Computed values

OH-functionalized amorphous SiO₂ (4.1 groups/nm²), reaction (O)2Zr(NMe2)2* + H2O → (O)2Zr(NMe2)(OH)* + HNMe2 (co-reactant's ligand exchange; following O-H* + Zr(NMe2)4 → O-Zr(NMe2)3* + HNMe2 and then O-H* + O-Zr(NMe2)3* → (O)2Zr(NMe2)2* + HNMe2; the grafted Zr is bonded to two O and one OH of the surface), calculated in a cell of 1.45 square nanometers by transition-state theory on HSE06-D3(BJ)//r²SCAN+rVV10 with a ωB97M-V cluster correction (remark: r2SCAN+rVV10 missed its lab check on barriers; a barrierless path may exist; one patch of a glass that a learned potential made) => log10 of the rate of crossing the barrier in s⁻¹ (from the gas at 1 Torr, per free site, 400 °C) 4.9, log10 of the rate constant of crossing the barrier in s⁻¹ (from the adsorbed state, 100 °C) 8.7, log10 of the rate constant of crossing the barrier in s⁻¹ (from the adsorbed state, 200 °C) 9.6, log10 of the rate constant of crossing the barrier in s⁻¹ (from the adsorbed state, 300 °C) 10.1, log10 of the rate constant of crossing the barrier in s⁻¹ (from the adsorbed state, 400 °C) 10.5